Calculations on Y2Ag5 (space group #72) with r2SCAN yield a bare Drude plasma energy of 3.54 eV, a minimum principal-axis bare plasma energy ħω_p,min of 3.26 eV, a lowest plasmon frequency of 9.70 eV, a localised surface plasmon Q factor (−ε_1/ε_2) for 633 nm light of 0.67, a fraction of incident sunlight absorbed by an opaque specimen of 35 % and a T_lum (film thickness 10 nm) of 38 %.
With r2SCAN, we obtain for TiV4Fe5 (space group #123) a bare Drude plasma energy of 4.61 eV, a minimum principal-axis bare plasma energy ħω_p,min of 4.33 eV, a lowest plasmon frequency of 15.91 eV, a fraction of incident sunlight absorbed by an opaque specimen of 42 %, a T_lum (film thickness 10 nm) of 25 % and a spectral width of the indefinite-permittivity range of 0.00 eV.
With r2SCAN, we obtain for Ag2Ga13 (space group #166) a bare Drude plasma energy of 5.40 eV, a minimum principal-axis bare plasma energy ħω_p,min of 4.19 eV, a lowest plasmon frequency of 13.17 eV, a localised surface plasmon Q factor (−ε_1/ε_2) for 633 nm light of 0.54, a fraction of incident sunlight absorbed by an opaque specimen of 25 % and a T_lum (film thickness 10 nm) of 10 %.
With r2SCAN+rVV10, we obtain for Y6ScTe8 (space group #225) a bare Drude plasma energy of 3.86 eV, a lowest plasmon frequency of 15.92 eV, a fraction of incident sunlight absorbed by an opaque specimen of 58 %, a T_lum (film thickness 10 nm) of 76 % and an average interband contribution to Im(ε) in the 800–2500 nm range of 4.3.
With r2SCAN, we obtain for Pd12AlBi3 (space group #123) a bare Drude plasma energy of 3.13 eV, a minimum principal-axis bare plasma energy ħω_p,min of 2.44 eV, a localised surface plasmon Q factor (−ε_1/ε_2) for 633 nm light of 0.11, a fraction of incident sunlight absorbed by an opaque specimen of 37 %, a T_lum (film thickness 10 nm) of 14 % and a spectral width of the indefinite-permittivity range of 0.00 eV.
With r2SCAN, we obtain for CoIr (space group #166) a bare Drude plasma energy of 6.29 eV, a minimum principal-axis bare plasma energy ħω_p,min of 3.73 eV, a localised surface plasmon Q factor (−ε_1/ε_2) for 633 nm light of 0.61, a fraction of incident sunlight absorbed by an opaque specimen of 25 %, a T_lum (film thickness 10 nm) of 14 % and a spectral width of the indefinite-permittivity range of 0.00 eV.
With r2SCAN, we obtain for Ti2CoNi (space group #123) a bare Drude plasma energy of 3.72 eV, a lowest plasmon frequency of 8.31 eV, a fraction of incident sunlight absorbed by an opaque specimen of 45 %, a T_lum (film thickness 10 nm) of 30 % and an average interband contribution to Im(ε) in the 800–2500 nm range of 37.
Calculations on SrLaCo2Si2 (space group #99) with r2SCAN yield a bare Drude plasma energy of 2.03 eV, a minimum principal-axis bare plasma energy ħω_p,min of 1.88 eV, a lowest plasmon frequency of 13.50 eV, a localised surface plasmon Q factor (−ε_1/ε_2) for 633 nm light of 0.07, a fraction of incident sunlight absorbed by an opaque specimen of 50 % and a T_lum (film thickness 10 nm) of 37 %.
With r2SCAN, we obtain for LaRhAsN (space group #129) a bare Drude plasma energy of 2.23 eV, a minimum principal-axis bare plasma energy ħω_p,min of 1.92 eV, a lowest plasmon frequency of 15.23 eV, a fraction of incident sunlight absorbed by an opaque specimen of 63 %, a T_lum (film thickness 10 nm) of 46 % and a spectral width of the indefinite-permittivity range of 0.00 eV.
Calculations on CaMg2Pt2 (space group P4/mbm) with r2SCAN yield a bare Drude plasma energy of 5.15 eV, a minimum principal-axis bare plasma energy ħω_p,min of 4.00 eV, a lowest plasmon frequency of 9.24 eV, a localised surface plasmon Q factor (−ε_1/ε_2) for 633 nm light of 0.55, a fraction of incident sunlight absorbed by an opaque specimen of 37 % and a T_lum (film thickness 10 nm) of 35 %.
Calculations on Ti2TaNb (space group F-43m) with r2SCAN yield a bare Drude plasma energy of 5.76 eV, a lowest plasmon frequency of 9.84 eV, a localised surface plasmon Q factor (−ε_1/ε_2) for 633 nm light of 0.11, a fraction of incident sunlight absorbed by an opaque specimen of 37 %, a T_lum (film thickness 10 nm) of 30 % and an average interband contribution to Im(ε) in the 800–2500 nm range of 39.
With r2SCAN, we obtain for Rh2SnSb (space group #26) a bare Drude plasma energy of 3.47 eV, a minimum principal-axis bare plasma energy ħω_p,min of 2.60 eV, a lowest plasmon frequency of 17.86 eV, a fraction of incident sunlight absorbed by an opaque specimen of 48 %, a T_lum (film thickness 10 nm) of 25 % and a spectral width of the indefinite-permittivity range of 0.02 eV.
With r2SCAN, we obtain for Mg2Ag9Ga (space group #123) a bare Drude plasma energy of 7.72 eV, a minimum principal-axis bare plasma energy ħω_p,min of 7.48 eV, a lowest plasmon frequency of 7.53 eV, a localised surface plasmon Q factor (−ε_1/ε_2) for 633 nm light of 3.6, a fraction of incident sunlight absorbed by an opaque specimen of 15 % and a T_lum (film thickness 10 nm) of 48 %.
With r2SCAN, we obtain for Pt2Ag5 (space group #12) a bare Drude plasma energy of 5.33 eV, a minimum principal-axis bare plasma energy ħω_p,min of 4.98 eV, a localised surface plasmon Q factor (−ε_1/ε_2) for 633 nm light of 0.54, a fraction of incident sunlight absorbed by an opaque specimen of 34 %, a T_lum (film thickness 10 nm) of 29 % and a spectral width of the indefinite-permittivity range of 0.00 eV.
Calculations on Ti4Ta2Ge5 (space group Ibam) with r2SCAN yield a bare Drude plasma energy of 1.68 eV, a minimum principal-axis bare plasma energy ħω_p,min of 1.32 eV, a lowest plasmon frequency of 19.15 eV, a fraction of incident sunlight absorbed by an opaque specimen of 46 %, a T_lum (film thickness 10 nm) of 21 % and a spectral width of the indefinite-permittivity range of 0.00 eV.
Calculations on Eu2ZnGa (space group #225) with r2SCAN yield a bare Drude plasma energy of 3.02 eV, a lowest plasmon frequency of 11.72 eV, a fraction of incident sunlight absorbed by an opaque specimen of 42 %, a T_lum (film thickness 10 nm) of 26 % and an average interband contribution to Im(ε) in the 800–2500 nm range of 32.
With r2SCAN, we obtain for Sc2CrAgC (space group #123) a bare Drude plasma energy of 3.13 eV, a minimum principal-axis bare plasma energy ħω_p,min of 2.62 eV, a lowest plasmon frequency of 13.75 eV, a fraction of incident sunlight absorbed by an opaque specimen of 51 %, a T_lum (film thickness 10 nm) of 33 % and a spectral width of the indefinite-permittivity range of 0.00 eV.
With r2SCAN, we obtain for Hf6CuIn2 (space group #189) a bare Drude plasma energy of 3.84 eV, a minimum principal-axis bare plasma energy ħω_p,min of 1.69 eV, a lowest plasmon frequency of 14.69 eV, a fraction of incident sunlight absorbed by an opaque specimen of 45 %, a T_lum (film thickness 10 nm) of 24 % and a spectral width of the indefinite-permittivity range of 0.00 eV.
Calculations on VMoB2 (space group #26) with r2SCAN yield a bare Drude plasma energy of 5.17 eV, a minimum principal-axis bare plasma energy ħω_p,min of 4.76 eV, a localised surface plasmon Q factor (−ε_1/ε_2) for 633 nm light of 0.07, a fraction of incident sunlight absorbed by an opaque specimen of 40 %, a T_lum (film thickness 10 nm) of 24 % and a spectral width of the indefinite-permittivity range of 0.00 eV.
Calculations on YIrGa3 (space group #221) with r2SCAN yield a bare Drude plasma energy of 2.99 eV, a lowest plasmon frequency of 15.38 eV, a fraction of incident sunlight absorbed by an opaque specimen of 47 %, a T_lum (film thickness 10 nm) of 23 % and an average interband contribution to Im(ε) in the 800–2500 nm range of 31.
With r2SCAN, we obtain for YCo6Si6 (space group P6/mmm) a bare Drude plasma energy of 3.62 eV, a minimum principal-axis bare plasma energy ħω_p,min of 1.95 eV, a lowest plasmon frequency of 20.30 eV, a fraction of incident sunlight absorbed by an opaque specimen of 47 %, a T_lum (film thickness 10 nm) of 43 % and a spectral width of the indefinite-permittivity range of 0.38 eV.
With r2SCAN, we obtain for La2Cu3AuAl4 (space group #115) a bare Drude plasma energy of 4.66 eV, a minimum principal-axis bare plasma energy ħω_p,min of 3.77 eV, a lowest plasmon frequency of 12.93 eV, a localised surface plasmon Q factor (−ε_1/ε_2) for 633 nm light of 0.16, a fraction of incident sunlight absorbed by an opaque specimen of 38 % and a T_lum (film thickness 10 nm) of 30 %.
With r2SCAN, we obtain for BaAu2SnSi (space group P4/nmm) a bare Drude plasma energy of 5.27 eV, a minimum principal-axis bare plasma energy ħω_p,min of 4.55 eV, a lowest plasmon frequency of 11.85 eV, a localised surface plasmon Q factor (−ε_1/ε_2) for 633 nm light of 0.14, a fraction of incident sunlight absorbed by an opaque specimen of 40 % and a T_lum (film thickness 10 nm) of 32 %.
With r2SCAN, we obtain for Cu3ZnTe4 (space group #215) a bare Drude plasma energy of 4.06 eV, a lowest plasmon frequency of 2.15 eV, a transparency window width above the plasmon energy of 0.00 eV, a localised surface plasmon Q factor (−ε_1/ε_2) for 633 nm light of 1.4, a fraction of incident sunlight absorbed by an opaque specimen of 42 % and a T_lum (film thickness 10 nm) of 85 %.